First-principles data

compound  symmetry  functional  result
NiNp<sub>3</sub>O<sub>10</sub>  P-1  r2SCAN+U  net magnetic moment 0.00 μB/atom
CuMgFeF<sub>6</sub>  P4<sub>2</sub>nm  r2SCAN+U  volume 11.4 Å³/atom
ZrTi<sub>2</sub>Ta  P4/mmm  r²SCAN  plasma frequency 3.58 eV; rms Fermi velocity 3.23 ×10⁵ m/s; resistivity times mean free path 13.4 ×10⁻¹⁶ Ω m²; lowest plasma frequency 3.18 eV; highest plasma frequency 3.77 eV; resistivity times mean free path along best axis 11.9 ×10⁻¹⁶ Ω m²
CaPt2Zn3  Cmcm  r²SCAN  nearest neighbours (Pt–Zn) 2.53 Å; nearest neighbours (Zn–Zn) 2.57 Å; nearest neighbours (Ca–Zn) 3.11 Å